DFT results

crystal  space group  theory  remark  result
R-3m LiPb(11-20) on P63/mmc SrIn2P2(10-10), fit 4  -  r2SCAN+rVV10  this method failed a lab check: work of separation  work of separation 0.535 J/m²
Fd-3m MgAl2O4(111) on P63/mmc MoSe2(0001)  -  r2SCAN+rVV10 with HSE06 band edges  -  valence offset (film less substrate) -0.488 eV; conduction offset (film less substrate) 5.38 eV
orthorhombic MoO3(100)/cubic PbTiO3(110)  -  r2SCAN+rVV10 with HSE06 band edges  -  valence offset (film less substrate) -2.84 eV; conduction offset (film less substrate) -2.35 eV
cubic RbF(100)/cubic Ge(100), fit 2  -  r2SCAN+rVV10 with HSE06 band edges  -  valence offset (film less substrate) -4.92 eV; conduction offset (film less substrate) 2.15 eV
orthorhombic intermetallic MnCo2Ga8  Cmmm  r2SCAN  -  volume 16.2 Å³/atom
D88 Ti5Si3(0001) contact to orthorhombic Bi2O2S(110)  -  r2SCAN+rVV10 with HSE06 band edges  this method failed a lab check: a barrier's change between two metals on one substrate  electron barrier -0.607 eV; hole barrier 1.94 eV
fcc Pt(111) contact to rhombohedral Tl2O(0001)  -  r2SCAN+rVV10 with HSE06 band edges  this method failed a lab check: a barrier's change between two metals on one substrate  electron barrier -0.168 eV; hole barrier 1.13 eV
P6/mmm NbB2(0001) on F-43m SiC(111)B, fit 2  -  r2SCAN+rVV10  this method failed a lab check: work of separation  work of separation 5.60 J/m²